PBE run on SrCdF4 in No. 123 finished: computed E_gap = 3.89 eV